Computed values

r2SCAN meta-GGA gives Nb5Ir (Cmmm) an ε2^inter(3 eV) of 17 and an ε2^inter(5 eV) of 17.

r2SCAN meta-GGA predicts that YbAmO4 (R-3m) has an ε2^inter(3 eV) of 1.9 and an ε2^inter(5 eV) of 3.7.

r2SCAN meta-GGA predicts that Sc2Mg3Ag2 (C2/m) has an ε2^inter(0.5 eV) of 84, an ε2^inter(0.75 eV) of 49, an ε2^inter(1 eV) of 26, an ε2^inter(1.25 eV) of 17, an ε2^inter(1.5 eV) of 17 and an ε2^inter(2 eV) of 12.

r2SCAN meta-GGA predicts that CaY3Zr2N6 (C2/m) has an ε2^inter(0.5 eV) of 2.3, an ε2^inter(0.75 eV) of 2.8, an ε2^inter(1 eV) of 1.0, an ε2^inter(1.25 eV) of 0.42, an ε2^inter(1.5 eV) of 0.23 and an ε2^inter(2 eV) of 0.44.

r2SCAN meta-GGA predicts that Zr2Ir5Al (Pbam) has an ε2^inter(0.5 eV) of 45, an ε2^inter(0.75 eV) of 43, an ε2^inter(1 eV) of 35, an ε2^inter(1.25 eV) of 27, an ε2^inter(1.5 eV) of 26 and an ε2^inter(2 eV) of 22.

r2SCAN meta-GGA predicts that HfMnRh2 (P4/mmm) has an ε2^inter(0.5 eV) of 14, an ε2^inter(0.75 eV) of 16, an ε2^inter(1 eV) of 19, an ε2^inter(1.25 eV) of 21, an ε2^inter(1.5 eV) of 25 and an ε2^inter(2 eV) of 27.

r2SCAN meta-GGA gives TiCuZnIn (Pmmm) an ε2^inter(0.5 eV) of 74, an ε2^inter(0.75 eV) of 65, an ε2^inter(1 eV) of 38, an ε2^inter(1.25 eV) of 25, an ε2^inter(1.5 eV) of 20 and an ε2^inter(2 eV) of 11.

r2SCAN meta-GGA predicts that La2Pd2Si (Immm) has an ε2^inter(0.5 eV) of 49, an ε2^inter(0.75 eV) of 31, an ε2^inter(1 eV) of 25, an ε2^inter(1.25 eV) of 23, an ε2^inter(1.5 eV) of 24 and an ε2^inter(2 eV) of 19.

r2SCAN meta-GGA gives Ir2Zn6Ga (C2/m) an ε2^inter(0.5 eV) of 48, an ε2^inter(0.75 eV) of 44, an ε2^inter(1 eV) of 30, an ε2^inter(1.25 eV) of 18, an ε2^inter(1.5 eV) of 13 and an ε2^inter(2 eV) of 16.

r2SCAN meta-GGA predicts that CaLa3Pt3 (R-3) has an ε2^inter(3 eV) of 8.9 and an ε2^inter(5 eV) of 7.4.

r2SCAN meta-GGA predicts that Sc3Rh4Sn (R-3m) has an ε2^inter(0.5 eV) of 35, an ε2^inter(0.75 eV) of 38, an ε2^inter(1 eV) of 49, an ε2^inter(1.25 eV) of 27, an ε2^inter(1.5 eV) of 19 and an ε2^inter(2 eV) of 13.

r2SCAN meta-GGA gives V7Ga (I4/mmm) an ε2^inter(0.5 eV) of 101, an ε2^inter(0.75 eV) of 48, an ε2^inter(1 eV) of 47, an ε2^inter(1.25 eV) of 57, an ε2^inter(1.5 eV) of 34 and an ε2^inter(2 eV) of 22.

r2SCAN meta-GGA gives Hf2CN (R-3m) an ε2^inter(3 eV) of 3.4 and an ε2^inter(5 eV) of 6.8.

r2SCAN+rVV10 gives In2Nb3Se4S2 (P-6m2) an ε2^inter(0.5 eV) of 19, an ε2^inter(0.75 eV) of 20, an ε2^inter(1 eV) of 12, an ε2^inter(1.25 eV) of 8.3, an ε2^inter(1.5 eV) of 5.3 and an ε2^inter(2 eV) of 8.9.

r2SCAN meta-GGA predicts that CaAg2Al (R-3m) has an ε2^inter(0.5 eV) of 51, an ε2^inter(0.75 eV) of 42, an ε2^inter(1 eV) of 17, an ε2^inter(1.25 eV) of 8.9, an ε2^inter(1.5 eV) of 5.8 and an ε2^inter(2 eV) of 3.8.

r2SCAN meta-GGA predicts that MgZr2Pt (P4mm) has an ε2^inter(3 eV) of 11 and an ε2^inter(5 eV) of 8.4.